{"compound": "Mg8Ni3Rh", "space_group": "C2/m", "method": "SevenNet-l3i5 (machine-learned potential)", "isotropic aggregate V_S [km/s]": 2.417, "Θ_D (elastic) [K]": 313.3}
{"compound": "EuMn2Bi2", "space_group": "P-3m1", "method": "PBEsol", "remark": "not the ground state", "isotropic aggregate V_S [km/s]": 1.078, "Θ_D (elastic) [K]": 120.7}
{"compound": "BaSrCrTaO6", "space_group": "F-43m", "method": "SevenNet-l3i5 (machine-learned potential)", "remark": "not the ground state", "isotropic aggregate V_S [km/s]": 3.571, "Θ_D (elastic) [K]": 500.6}
{"compound": "NaTlInNbTe4", "space_group": "I222", "method": "PBEsol", "isotropic aggregate V_S [km/s]": 0.914, "Θ_D (elastic) [K]": 96.59}
{"compound": "Zr3TiCo4Si4", "space_group": "I4mm", "method": "SevenNet-0 (machine-learned potential)", "isotropic aggregate V_S [km/s]": 2.685, "Θ_D (elastic) [K]": 368.1}
{"compound": "Sr2Bi2O2S3", "space_group": "C2/m", "method": "PBEsol", "isotropic aggregate V_S [km/s]": 2.047, "Θ_D (elastic) [K]": 241.9}
{"compound": "ordered Mg0.75Zn0.25Cl2", "space_group": "C2", "method": "r2SCAN", "remark": "doubtful: it relaxed to a cell whose proportions differ from the given one's by over 8%", "isotropic aggregate V_S [km/s]": 1.434, "Θ_D (elastic) [K]": 155.6}
{"compound": "B2AsP", "space_group": "P-4m2", "method": "r2SCAN", "isotropic aggregate V_S [km/s]": 6.069, "Θ_D (elastic) [K]": 850.3}
{"compound": "WMoIrPt", "space_group": "Pmmm", "method": "r2SCAN", "isotropic aggregate V_S [km/s]": 3.190, "Θ_D (elastic) [K]": 427.6}
{"compound": "Ge7C", "space_group": "Amm2", "method": "PBEsol", "isotropic aggregate V_S [km/s]": 2.944, "Θ_D (elastic) [K]": 359.1}
{"compound": "ordered ScSb0.75As0.25", "space_group": "Pm-3m", "method": "PET-OMAD-S (machine-learned potential)", "isotropic aggregate V_S [km/s]": 2.650, "Θ_D (elastic) [K]": 307.4}
{"compound": "Cr2InB", "space_group": "P63/mmc", "method": "PBEsol", "isotropic aggregate V_S [km/s]": 3.693, "Θ_D (elastic) [K]": 524.2}